DFT results

* SrAl₅Ga (P4mm): r2SCAN meta-GGA (remark: doubtful: the cell and its end members may not have kept one structure) energy of mixing from SrGa6 and SrAl6 in the P4/mmm structure -30.60 meV/atom